Computed values

PET-OMat-S (machine-learned potential) gives Mn3Pd (P-6m2) an enthalpy of formation of 0.1 eV per atom. r2SCAN+rVV10 gives PbNbO3 (Pm-3m) an enthalpy of formation of -2.2 eV per atom.